At the r²SCAN level, a Ti-for-B substitution in cubic boron arsenide (total magnetic moment 0 μB for q = +1 and 1 μB for q = 0, metastable configuration at q = 0) (remark: it has rearranged away from the named sites; such energies were too low in their lab check) shows an Eem^vert (e⁻ capture, initial q = +1) of 0.61 eV, a vertical absorption energy for exciting an electron from the defect at charge 0 to the conduction band of 0.96 eV, a vertical emission energy for radiative capture of a hole by the defect in charge state 0 of 0.41 eV and a vertical photoionisation energy for hole release from charge state +1 of 0.76 eV. According to RPBE on rescaled r²SCAN geometries, a single F atom inserted into amorphous Ru80P20 (one supercell, rate-limiting saddle of the lowest-barrier percolating path, Ru at 2.00 and 2.12 Å and P at 2.16 Å nearby, without ZPE) (remark: not checked against measurements; for H in metallic glasses such barriers are mostly above the measured ones; a learned potential made the glass) has a permeability activation energy EΦ per atom referenced to F2(g) of 1.43 eV. According to r²SCAN with semicore states, an In atom (bonded to 6 O at 2.11 to 2.25 Å) in a-InGaZnO (In:Ga:Zn = 3:1:1) (quenched, defect-free, sample ID 8) (remark: such values missed their lab check, which had only other elements; a learned potential made the glass) has a ¹¹⁵In NQCC (C_Q) of -131 MHz. At the GGA-PBEsol level, the band of the O-H stretch of OH bonded to Si (one mode per cell) at the reacting site after the step O-H* + MoO2Cl2 → O-MoO2Cl* + HCl on silicon (111) surface terminated with one OH group per outermost atom (1.2 nm² surface cell) (remark: not checked against measurements; an idealized termination; the product may have lower forms) shows an infrared intensity I⊥ (per cell, field perpendicular to the surface plane) of 9.1 km/mol. At the RPBE on r²SCAN geometries level, a Pd-for-Al substitution in ScAl (Pm-3m) (remark: not checked against measurements) shows a Pd impurity formation energy, referenced to bulk Pd and bulk Al of -0.70 eV. At the r²SCAN level, (111) cleavage of Cu3Au (Pm-3m) (L12, cleavage-plane spacing 2.16 Å, symmetric Cu/Au mixed termination) shows a rigid decohesion energy at an opening of 1.05 Å of 1.599 J m⁻², a rigid decohesion energy at an opening of 1.4 Å of 1.972 J m⁻², a rigid decohesion energy at an opening of 1.9 Å of 2.306 J m⁻², a rigid decohesion energy at an opening of 2.6 Å of 2.537 J m⁻², a rigid decohesion energy at an opening of 3.6 Å of 2.643 J m⁻² and an ideal work of separation (rigid, fully separated) of 2.674 J m⁻². According to rev-vdW-DF2, SiH3SiH2 adsorbed on Ru(10-15) precovered with 2.4 Me-amd per nm² (1.69 nm² cell, Me-amd: N,N'-dimethylacetamidinate) (remark: an adsorbate has partly split; an adsorbed state may be short-lived) has a d_min(Si–Ru), adsorbate Si to surface Ru of 2.32 Å, a d_min(H–Ru), adsorbate H to surface Ru of 1.70 Å, a largest Si-H bond length inside the adsorbate of 1.79 Å and an intra-adsorbate Si–Si bond length of 2.90 Å. According to r²SCAN, Mn impurity at the fcc Rh Σ9 (114)[1-10] symmetric tilt GB (replacing Rh, 3.26 solute atoms per nm²) has a minimum Mn-Mn distance of 2.69 Å, a nearest-neighbour Mn–Rh spacing (minimum) of 2.75 Å, a q_Bader(Mn solute) of 0.83 e, an extra boundary-normal displacement of the grains compared with the clean boundary (positive = expansion) of 0.04 Å and a Mn impurity moment of 4.07 μ_B. At the GGA-PBEsol level, the band of the antisymmetric Si-O stretch of OH bonded to Si (one mode per cell) at the reacting site before the step (O)2Hf(NEtMe)2* + H2O → (O)2Hf(NEtMe)(OH)* + HNEtMe (earlier: Hf(NEtMe)4 binds at O-H and loses NEtMe as HNEtMe, then the grafted group loses NEtMe as HNEtMe to another O-H) on amorphous SiO2 with 4.1 OH/nm² (1.5 nm² surface cell) (remark: not checked against measurements; one small patch, and a learned potential made the glass) shows an infrared intensity I⊥ (per cell, field perpendicular to the surface plane) of 2.5 km/mol. At the r²SCAN level, a Zn atom (with a share of the trapped electrons; neighbours O at 1.98, 2.04 and 2.09 Å; nearest metal Zn at 2.44 Å; 2.46 Å from the defect) at interstitial H (charge -1; as a hydroxyl; nearest metals Zn at 2.4 Å, Zn at 2.5 Å, Zn at 2.5 Å, Zn at 2.8 Å and Zn at 3.1 Å) in amorphous ternary oxide containing gallium and zinc in a mole ratio of 1 to 5 (remark: such values missed their lab check; a learned potential made the glass; it may ionize in a larger cell; metals trap two of the electrons, and in HSE06 such forms are almost never as stable as charge +1) shows a ⁶⁷Zn NQCC (C_Q) of -12.8 MHz and a quadrupole asymmetry parameter η of 0.40. At the harmonic transition-state theory on RPBE//rev-vdW-DF2 level, the surface reaction Mo((CH3)3CN)2Cl2(a) → Mo(CH3C(CH2)(CH3)N)((CH3)3CN)Cl2(a) + H(a) on Mo(110) with a preadsorbed Cl density of 6.8 nm⁻² (supercell area of 1.75 nm²) (remark: may be too fast, as any rise to the separated fragments isn't counted) shows a log10 of the reactive sticking coefficient at 300 °C, neglecting site blocking by the layer of -39.3. At the rev-vdW-DF2 level, Pd-substituted TaSi2(10-12) (Si-terminated, one Si → Pd, site depth 1.9 Å) shows a Δz of Pd from the topmost clean-surface atoms (positive outward) of -1.91 Å, a Pd offset from the lattice site of 0.09 Å, a Pd–Si nearest-neighbour distance of 2.52 Å, a Pd–Ta nearest-neighbour distance of 2.68 Å, a Bader charge of the palladium atom of -0.88 e and a maximum relaxation distance of any host atom of 0.15 Å. According to PBEsol on HSE06 geometries, C on Al's site next to Ca on Al's site in α-Al2O3 (R-3c) (charge -3, spin 1/2, about C1 symmetry, nucleus: Al with 6 O at 1.81 to 2.04 Å, 2.78 Å from the atom with the most spin) has a ²⁷Al quadrupolar coupling constant of -3.20 MHz and a spin-up minus spin-down electron count in the atom's Voronoi cell of 0.013 electrons. At the RPBE//r²SCAN+rVV10 level, initially bare Ge(100), with buckled dimers (p(2×2)), after adsorbing 4.7 I per nm² (1.28 nm² cell) (remark: r2SCAN+rVV10 missed its lab check on level shifts) shows a vacuum level shift relative to the unmodified surface, referenced to the electrostatic potential deep in the slab of 0.64 eV. At the r²SCAN+rVV10 level, the band of the umbrella of CH3 bonded to Ga (2 modes per cell) at the reacting site after the step GaMe3 → GaMe2* + Me* on bare Ir(111) (1.0 nm² cell) (remark: such values missed their lab check in r2SCAN+rVV10; the product may have lower forms) shows an intensity-weighted mean harmonic frequency of 1164 cm-1 and an ω_harm (D in place of H) of 895 cm-1. According to PBE0-D3(BJ)//ωB97X-D3(BJ), the gas-phase dissociative ionization e⁻ + TiCl(NMe2)2 → TiCl(NMe2) + NMe2⁺ (rearranged) + 2 e⁻ (remark: not checked against measurements) has a thermodynamic threshold energy at 0 K of 9.30 eV. According to r²SCAN+rVV10, the reaction Si-N + HCl → Si-Cl + H-N of one molecule with one Si-N bond in amorphous Si4O5N2 (at one 1.71 Å bond picked as typical, with the attacked Si bonded to 1 O and 3 N, and the leaving N to 3 Si at angles of 113° and 119° to the bond) (remark: a learned potential made the glass; the attacked bond doesn't fully break) has a ZPE correction to the reaction energy (from the gas-phase molecule and pristine glass) of 0.16 eV. According to DD-PBE0, H at an interstitial site of a-InGaSnZnO (In:Ga:Sn:Zn = 2:1:1:2) (145-atom supercell, sample 3, EF at the CBM, referenced to ½H2) (remark: a learned potential made the glass; not checked against measurements; includes a lasting rearrangement of the glass) has a most-stable-site formation energy (charge -1, OH plus two adjacent trapped electrons) of -0.64 eV. At the r²SCAN level, a single interstitial Li atom in a-Ru50Zr50 (starting positions at the largest voids, after relaxation, mean over sites) (remark: this method missed its lab check; a learned potential made the glass; single hops understate the barrier to diffusion) shows a smallest single-jump activation barrier of 0.88 eV. At the optB86b-vdW on r²SCAN geometries level, Pd migration by the vacancy mechanism in VN (P-6m2) (on N's site, paired with a vacancy of N) (remark: not checked against measurements; the host rearranges differently round the pair and the lone vacancy) shows a solute–vacancy binding energy (positive = attractive) of 1.03 eV. At the RPBE on rescaled r²SCAN geometries level, cleavage fracture on a (111) plane decorated with Ru_Co substitutional defects in cobalt disilicide (Fm-3m) (fluorite (C1) structure, 2.05 Ru atoms/nm², i.e. 1 per 4 primitive cells of the cleavage plane, no net charge in the cell, fracture between atomic planes separated by 1.53 Å, both surfaces terminated by Si) (remark: not checked against measurements) shows a change in relaxed work of separation per Ru atom (bulk-to-surface segregation energy, negative if embrittling) of -0.37 eV, a relaxed (W_sep − W_sep,pure)/W_sep,pure of -4.5 % and a relaxed work of separation W_sep (both surfaces combined) of 2.51 J m⁻². At the rev-vdW-DF2 level, gaseous AlC5H15N2 in the saturated vapor over solid Al2(NMe2)4(Me)2 (molecular crystal, P21/c, Z = 4 per primitive cell, hypothetical packing taken from the Ga analogue, ordered model of a disordered structure) (remark: this method missed its lab check on differences between like compounds; melting and decomposition are ignored; this method overstates metal-organics' vapor pressures, on average over tenfold; this functional's sublimation energies depend on the pseudopotentials) shows a mole fraction in the saturated vapor at a total pressure of 1 Torr of 7.7e-07. At the HSE level, an In-for-Hf substitution next to a Si-for-Hf substitution in monoclinic hafnium dioxide (P2_1/c) (charge 0, spin 1/2, about C1 symmetry, nucleus: In with 6 O at 2.09 to 2.32 Å, part of the defect, 2.95 Å from the atom with the most spin) (remark: a lower, rearranged state exists) shows a ¹¹⁵In nuclear quadrupole coupling constant of 277 MHz, a η of 0.47, a spin-up minus spin-down electron count in the atom's Voronoi cell of 0.002 electrons and a d-orbital spin population in the atom's PAW sphere of 0.001 electrons. According to DD-RSH-CAM, a Bi-for-S substitution in cubic zinc(II) sulfide has a Bi–Zn nearest-neighbour bond length for charge 0 of 2.55 Å and a Bi dopant offset from the lattice site at q = 0 of 0.04 Å.